Computed values

When Cs2KCd2Cl7 (space group I4/mmm) is calculated with r²SCAN+rVV10, the mean Bader basin volume (Cs) is 38.1 Å³, the mean Bader basin volume (K) is 23.8 Å³, the mean Bader basin volume (Cd) is 15.2 Å³ and the mean Bader basin volume (Cl) is 32.2 Å³. We ran r²SCAN+rVV10 on C₂₀H₁₀O₂ (space group C2/c) and found that its electron density of states mass is 9.8 m_e, its effective density of conduction states at 300 K is 7.7e+20 per cm³, its distance to the next conduction band is 0.00 eV, its hole mass is 13 m_e, its hole density of states mass is 12 m_e and its effective density of valence states at 300 K is 1e+21 per cm³. We ran r²SCAN+rVV10 on the barium arsenide BaAs (space group C2/m) and found that its field gradient Vzz (Ba) is 6.39 ×10²¹ V/m², its field gradient's asymmetry (Ba) is 0.32, its quadrupole coupling size (Ba) is 36.5 MHz, its highest NQR line (Ba) is 18.5 MHz, its field gradient Vzz (As) is 29.0 ×10²¹ V/m² and its field gradient's asymmetry (As) is 0.02. We ran r²SCAN+rVV10 on LaCu3Te3 (space group R-3) and found that its distance to the next valence band is 0.00 eV. When intermetallic Ta₃FeRu₂ (space group Cmmm) is calculated with DFT-r2SCAN, the interband ε2 (3 eV) is 22 and the interband ε2 (5 eV) is 15. We ran r²SCAN+U on the sodium neptunium vanadium chloride NaNpVCl₆ (space group P-31c) and found that its magnetisation is 0.34 T. We ran DFT-r2SCAN on CaPd4Pt2 (space group I4/mmm) and found that its nearest neighbours (Pt–Pt) is 2.65 Å, its nearest neighbours (Pd–Pd) is 2.73 Å and its nearest neighbours (Ca–Pd) is 2.80 Å. When the lithium cerium protactinium selenide Li₂CePaSe₄ (space group P2/m) is calculated with DFT-r2SCAN, the states at the Fermi level is 0.26 per eV per atom.